Computed values

crystal; case; functional; work function [eV]
IrRh3; (111) thin film, ~11 Å thick, outermost Ir replaced by Co; PBEsol; 5.19